First-principles data

adsorbate-free Co (0001) facet, surface Co atom (bonded to 9 Co, and to 2 C of the adsorbate; 0.1 Å above the adsorbate-free surface's top heavy atom) beside intact adsorbed C2H4, coverage 1.19 per nm² by r2SCAN+rVV10 => shortest bond length Co-Co 2.44 Å, longest bond length Co-Co 2.49 Å, bond length Co-C (to the adsorbate) 2.06 Å